1. Tl$_{2}$BeSnSe$_{4}$ [I-4, no. 82]: r2SCAN+rVV10 6s-projected electron count per Tl site in the occupied bands 1.9, VBM-referenced center of mass of the occupied Tl 6s partial DOS -4.48 eV, 6p-projected electron count per Tl site in the occupied bands 0.9, 5s-projected electron count per Sn site in the occupied bands 1.3, VBM-referenced center of mass of the occupied Sn 5s partial DOS -7.99 eV, 5p-projected electron count per Sn site in the occupied bands 2.1
2. CsNa$_{2}$Ca$_{2}$F$_{7}$ [I4/mmm, no. 139]: r2SCAN 5p-projected electron count per Cs site in the occupied bands 5.9, VBM-referenced center of mass of the occupied Cs 5p partial DOS -4.65 eV, 2p-projected electron count per F site in the occupied bands 5.8, VBM-referenced center of mass of the occupied F 2p partial DOS -0.85 eV
3. Nb3O7Cl [Pnma]: r2SCAN 4d-projected electron count per Nb site in the occupied bands 2.5, VBM-referenced center of mass of the occupied Nb 4d partial DOS -3.73 eV, 2p-projected electron count per O site in the occupied bands 4.8, VBM-referenced center of mass of the occupied O 2p partial DOS -2.57 eV, 3p-projected electron count per Cl site in the occupied bands 5.5, VBM-referenced center of mass of the occupied Cl 3p partial DOS -0.90 eV
4. NaTlIn$_{2}$Cl$_{4}$ [P2/m, no. 10]: r2SCAN+rVV10 6s-projected electron count per Tl site in the occupied bands 1.9, VBM-referenced center of mass of the occupied Tl 6s partial DOS -4.43 eV, 6p-projected electron count per Tl site in the occupied bands 0.8, 5s-projected electron count per In site in the occupied bands 1.9, VBM-referenced center of mass of the occupied In 5s partial DOS -3.11 eV, 5p-projected electron count per In site in the occupied bands 0.8
5. Ti6Ga2As [P-62m]: r2SCAN 4s-projected electron count per As site in the occupied bands 1.5, E$_{F}$-referenced center of mass of the occupied As 4s partial DOS -12.17 eV, 4p-projected electron count per As site in the occupied bands 3.9, E$_{F}$-referenced center of mass of the occupied As 4p partial DOS -4.25 eV
6. ZrNbO$_{4}$F [P222$_{1}$, no. 17]: r2SCAN 2p-projected electron count per F site in the occupied bands 5.5, VBM-referenced center of mass of the occupied F 2p partial DOS -4.91 eV
7. BaMnF$_{6}$ [R-3, no. 148]: r2SCAN+U 5p-projected electron count per Ba site in the occupied bands 6.0, VBM-referenced center of mass of the occupied Ba 5p partial DOS -8.86 eV, 3d-projected electron count per Mn site in the occupied bands 4.6, VBM-referenced center of mass of the occupied Mn 3d partial DOS -3.23 eV, 2p-projected electron count per F site in the occupied bands 5.6, VBM-referenced center of mass of the occupied F 2p partial DOS -1.79 eV
8. Sc2NbNi9 [P4/mmm]: r2SCAN 3d-projected electron count per Sc site in the occupied bands 2.1, E$_{F}$-referenced center of mass of the occupied Sc 3d partial DOS -2.50 eV, 4d-projected electron count per Nb site in the occupied bands 4.4, E$_{F}$-referenced center of mass of the occupied Nb 4d partial DOS -3.49 eV, 3d-projected electron count per Ni site in the occupied bands 8.9, E$_{F}$-referenced center of mass of the occupied Ni 3d partial DOS -1.89 eV
9. KSnF$_{3}$ [P-1, no. 2]: r2SCAN 3p-projected electron count per K site in the occupied bands 6.0, VBM-referenced center of mass of the occupied K 3p partial DOS -11.91 eV, 5s-projected electron count per Sn site in the occupied bands 1.6, VBM-referenced center of mass of the occupied Sn 5s partial DOS -3.49 eV, 5p-projected electron count per Sn site in the occupied bands 1.0, VBM-referenced center of mass of the occupied Sn 5p partial DOS -3.16 eV
10. AgCuIn$_{2}$S$_{4}$ [I-42m, no. 121]: r2SCAN 4d-projected electron count per Ag site in the occupied bands 9.8, VBM-referenced center of mass of the occupied Ag 4d partial DOS -3.45 eV, 3d-projected electron count per Cu site in the occupied bands 9.7, VBM-referenced center of mass of the occupied Cu 3d partial DOS -1.52 eV, 5s-projected electron count per In site in the occupied bands 1.0, VBM-referenced center of mass of the occupied In 5s partial DOS -7.06 eV
11. Zr$_{5}$TaSi$_{4}$ [P4/m, no. 83]: r2SCAN 4d-projected electron count per Zr site in the occupied bands 3.2, E$_{F}$-referenced center of mass of the occupied Zr 4d partial DOS -1.88 eV, 5d-projected electron count per Ta site in the occupied bands 4.0, E$_{F}$-referenced center of mass of the occupied Ta 5d partial DOS -1.62 eV, 3p-projected electron count per Si site in the occupied bands 3.0, E$_{F}$-referenced center of mass of the occupied Si 3p partial DOS -3.07 eV
12. η-Zr$_{3}$V$_{3}$N: r2SCAN 4d-projected electron count per Zr site in the occupied bands 2.9, E$_{F}$-referenced center of mass of the occupied Zr 4d partial DOS -1.78 eV, 3d-projected electron count per V site in the occupied bands 3.9, E$_{F}$-referenced center of mass of the occupied V 3d partial DOS -1.32 eV, 2p-projected electron count per N site in the occupied bands 4.1, E$_{F}$-referenced center of mass of the occupied N 2p partial DOS -4.51 eV
13. ScVTe2O8 [P21/c]: r2SCAN+rVV10 5p-projected electron count per Te site in the occupied bands 1.8, VBM-referenced center of mass of the occupied Te 5p partial DOS -4.18 eV, 2p-projected electron count per O site in the occupied bands 4.9, VBM-referenced center of mass of the occupied O 2p partial DOS -2.45 eV
14. ScTiIr2 [P4/mmm]: r2SCAN 3d-projected electron count per Sc site in the occupied bands 1.9, E$_{F}$-referenced center of mass of the occupied Sc 3d partial DOS -2.93 eV, 3d-projected electron count per Ti site in the occupied bands 2.8, E$_{F}$-referenced center of mass of the occupied Ti 3d partial DOS -3.39 eV, 5d-projected electron count per Ir site in the occupied bands 8.0, E$_{F}$-referenced center of mass of the occupied Ir 5d partial DOS -3.51 eV
15. MnNi$_{9}$Ga$_{2}$ [P4/mmm, no. 123]: r2SCAN 4p-projected electron count per Ga site in the occupied bands 2.6, E$_{F}$-referenced center of mass of the occupied Ga 4p partial DOS -4.34 eV
16. Sn$_{3}$Se$_{2}$S [P-3m1, no. 164]: r2SCAN+rVV10 5s-projected electron count per Sn site in the occupied bands 1.9, E$_{F}$-referenced center of mass of the occupied Sn 5s partial DOS -6.39 eV, 5p-projected electron count per Sn site in the occupied bands 1.7, 4p-projected electron count per Se site in the occupied bands 4.5, E$_{F}$-referenced center of mass of the occupied Se 4p partial DOS -3.72 eV, 3p-projected electron count per S site in the occupied bands 4.6